Q: What does r2SCAN give for La3HfBi5 in P63/mcm?
A: The magnetic moment is 0.00 μ_B/atom.

Q: What does r2SCAN+D4 give for O13Te5Yb2 in P-1?
A: The ΔEf is -1.78 eV per atom.

Q: What does r2SCAN+rVV10 give for a (01-12)-oriented Pd20Sb7 surface in R-3?
A: The E_surf is 1.49 J m-2.

Task: estimate the PBEsol result for AgHf16N16Sc7 in Fmmm.
Answer: magnetic moment 0.00 μ_B/atom

Q: What does PBEsol give for Ag16BiMg7O32 in I-4?
A: The ΔEf is -0.78 eV per atom.

Task: estimate the HSE06 result for Ag3CsDy2Te5 in Cmcm (remark: 4f levels left out).
Answer: computed Eg (direct) 1.76 eV and computed electronic band gap Eg with SOC included 1.44 eV

Q: What does r2SCAN give for BiPt2Y5 in I4/mcm?
A: The average energy of a set of vacancies is 1.07 eV.

Q: What does r2SCAN give for DyRhSi in Pnma?
A: The crystal density is 9.11 g/cm3, the energy relative to the most stable decomposition products is -9 meV per atom and the N(EF) is 0.43 per eV per atom.